First-principles data

[HSEsol] tetragonal O4SiTi in #141: calculated energy band gap = 4.51 eV
[HISS] TiNbCN in P21/m: calculated energy band gap = 0.00 eV
[HISS+SOC] cubic SrCaPtZn intermetallic in #216: calculated energy band gap = 0.00 eV
[HSE03] CaPd2AgZn2 in P-3m1: calculated energy band gap = 0.00 eV